Rb₄PCl (#31)
functional: GGA-PBEsol
bulk modulus: 9 GPa

Rb₃TaO₈ (#121)
functional: MACE-MPA-0 (machine-learned potential)
bulk modulus: 37 GPa

LuNbS₆ (#6)
functional: SevenNet-l3i5+D3(BJ) (machine-learned potential)
bulk modulus: 39 GPa

In₄Al₂P₃As₃ (#8)
functional: PET-OMat-S (machine-learned potential)
bulk modulus: 59 GPa

V₂N (#141)
functional: PET-MAD-S 1.6 (machine-learned potential)
bulk modulus: 241 GPa

L12 CuNi₃
functional: MEAM (force field)
bulk modulus: 177 GPa

CdAgAsO₄ (#63)
functional: MACE-MPA-0 (machine-learned potential)
bulk modulus: 89 GPa

CoMg₂Zn₂O₅ (#44)
functional: rigid-ion Morse (force field)
bulk modulus: 175 GPa

InGa₃SbAs₃ (#38)
functional: PET-OMat-S (machine-learned potential)
bulk modulus: 50 GPa

ZrSiO4 (C2)
functional: PET-OMat-S (machine-learned potential)
bulk modulus: 58 GPa
lab value: ZrSiO4 (zircon, I41/amd): bulk modulus 223.9 GPa (298 K, adiabatic)

Y₂ScAlO₆ (#148)
functional: GGA-PBEsol
bulk modulus: 155 GPa

Ba₃Al₃Si₂Ge (#155)
functional: MACE-MPA-0 (machine-learned potential)
bulk modulus: 42 GPa